adsorbed HF on Rh(111) with preadsorbed F at 11.9 atoms/nm², cell cross-section 1.01 nm^2 | RPBE//rev-vdW-DF2 (remark: the same calculation in rev-vdW-DF2 missed its lab check on clean surfaces; an adsorbed state may be short-lived) | ΔE_ads (negative for stable adsorption) -0.08 eV
oxygen transfer to the surface (WO2* → WO* + O*) on tetragonal WSi2(112) with Si termination and an initial O adatom density of 12.1 nm⁻², cell cross-section 1.24 nm^2 | optB88-vdW//rev-vdW-DF2 (remark: this method puts whole depositions too far uphill; the surface itself rearranges; the layer rearranges into a higher form than its reference, and a lower one may exist; an adsorbed state may be short-lived; may include a further rebuilding of the surface) | reaction energy for separately adsorbed reactants and products 1.24 eV
Al3Ti (space group I4/mmm), V_Al-O_i associate, vacancy on the 4d Al site, in a hole beside the vacant site, D022 structure | RPBE + defect scattering theory (remark: not checked against measurements) | direction-averaged residual resistivity per atomic percent in the dilute limit 26.4 μΩ cm per at.%
hydroxylated (1-102)-oriented α-Al2O3 slab with 4.1 singly coordinated and 4.1 bridging OH groups per nm², surface Al atom (bonded to 5 O, and to Cl of the adsorbate; 1.6 Å below the adsorbate-free surface's top heavy atom) beside reacted HCl (split into Cl (on Al) and H (on O)), at a coverage of 0.82/nm² | HSE06 ΔSCF on r2SCAN+rVV10 geometries (remark: its lab check passed, but had no case like this; other products may be lower) | Al 2p3/2 binding energy shift relative to the substrate peak 0.46 eV
otherwise H-covered Ge(001) with a (2×1) reconstruction, reaction Cl* + H* → HCl(g) (recombinative desorption) at facing atoms of two dimer rows (Ge-Cl and Sn-H), periodic surface cell, 2.56 nm² | transition-state theory on r2SCAN+rVV10 (remark: this method missed its lab check on barriers; the products lie above the transition state) | log10 of the rate constant in s⁻¹ at 300 °C -3.5 | log10 of the rate constant in s⁻¹ at 400 °C -0.9 | log10 of the rate constant in s⁻¹ at 500 °C 0.9
SiH3CH3(ads) → SiH2CH3(ads) + H(ads) on C54 TiSi2(111) (Si termination, N(CH3)2 precoverage 3.7 nm⁻²), cell cross-section 1.36 nm^2 | rev-vdW-DF2 (remark: not checked against measurements) | reaction energy for separately adsorbed reactants and products -0.17 eV
vapor-phase conversion of Ru(CH2CHCHCH2)(CO)2 into RuH(CH2CHCHCH2)(CH3)(CO)2 via CH4 oxidative addition | transition-state theory with Eckart tunneling on CCSD(T)//ωB97X-D3(BJ) (remark: the same calculation in ωB97M-V missed its lab check on rates; may be far slower at low pressure; its basis overbinds saddles with such heavy atoms, so the barrier is probably too low) | log₁₀ of the second-order rate constant (cm³ molecule⁻¹ s⁻¹) in the infinite-pressure limit at 100 °C -20.7 | log₁₀ of the second-order rate constant (cm³ molecule⁻¹ s⁻¹) in the infinite-pressure limit at 200 °C -19.1 | log₁₀ of the second-order rate constant (cm³ molecule⁻¹ s⁻¹) in the infinite-pressure limit at 300 °C -18.1 | log₁₀ of the second-order rate constant (cm³ molecule⁻¹ s⁻¹) in the infinite-pressure limit at 400 °C -17.3
Ge dangling bond (backed by three Si) with N in place of the Ge near the interface of SiO2 on relaxed Si0.75Ge0.25(001), distance from interface 2 into the Si0.75Ge0.25: 0.6 Å | HSE06 hybrid DFT (remark: one site in one model; this method missed its lab check) | Fermi contact coupling of 29Si at the atom carrying the most spin, charge state -1 -421.4 MHz
amorphous InGaO_x (In/Ga = 3/1), O atom (bonded to 3 In; 2.75 Å from the defect) at an O vacancy holding two H (charge +2; as one H on metal and a hydroxyl; the missing O was bonded to 4 In; nearest metals In at 2.2 Å, In at 2.2 Å, In at 2.2 Å, In at 2.7 Å and In at 3.8 Å) | LAK on r2SCAN geometries (remark: such values missed their lab check; a learned potential made the glass) | ¹⁷O quadrupolar coupling constant C_Q 2.99 MHz
a-InGaZnO (In:Ga:Zn = 10:1:1), O atom (bonded to 4 In; 3.60 Å from the defect) at an O vacancy (charge 0; the missing O was bonded to 4 In; nearest metals In at 1.5 Å, In at 1.9 Å, In at 2.4 Å, In at 2.6 Å and In at 3.7 Å) | HSE06 on r2SCAN geometries (remark: such values missed their lab check; a learned potential made the glass; includes a lasting rearrangement of the glass) | ¹⁷O quadrupolar coupling constant C_Q 2.23 MHz
H-doped rutile GeO2 (P42/mnm) with 2.08% of the O sites substituted (1.5×10²¹ cm⁻³), periodic array of neutral dopants, at the undoped r2SCAN lattice, site symmetry mm2 | r2SCAN meta-GGA (remark: not checked against measurements) | mean nearest-neighbour distance of hydrogen 1.959 Å | shortest distance from H to an atom in its first coordination shell 1.821 Å | d_max(H–NN) 2.235 Å | distance of H from the ideal lattice position 0.14 Å | avg. NN bond length of the replaced host atom (undoped) 1.888 Å
monoclinic ZrO2 (space group P2_1/c), F_i-F_O associate, charge -1, spin 1/2, on the O site with 3 Zr at a mean 2.09 Å, about C1 symmetry, nucleus: Zr with 6 O at 2.03 to 2.30 Å and 1 F at 2.34 Å, 3.42 Å from the atom with the most spin | r2SCAN on HSE06 geometries | N↑ − N↓ in the atom's Voronoi cell 0.040 electrons